Calculated properties

* Sc2MgNbC [P4/mmm]: DFT-r2SCAN unscreened plasma energy of free electrons 3.24 eV, least unscreened plasma energy over polarisations 2.51 eV, lowest plasmon 8.26 eV, sunlight absorbed by an opaque piece 49 %, daylight through a 10 nm film 31 %, width of hyperbolic range 0.00 eV
* CaGa₃Rh₂ [Cmcm, No. 63]: DFT-r2SCAN formation energy -0.73 eV/atom
* InPd₃Sn₂ [P2₁/m, No. 11]: DFT-r2SCAN nearest neighbours (Pd–Sn) 2.63 Å, nearest neighbours (Pd–Pd) 2.75 Å, nearest neighbours (Pd–In) 2.79 Å
* Heusler AlCu₂Sc: DFT-r2SCAN mean Bader basin volume (Sc) 10.4 Å³, mean Bader basin volume (Cu) 18.1 Å³, mean Bader basin volume (Al) 11.9 Å³